First-principles data

Task: estimate the PBEsol result for tetragonal Cd2KRbCl4Br2 (#139).
Answer: transverse elastic wave velocity in the polycrystal 1.914 km/s and Debye temperature (elastic) 207.6 K

Q: What does r2SCAN give for cubic KRbO (#216)?
A: The mean atomic volume is 23.7 Å3/atom.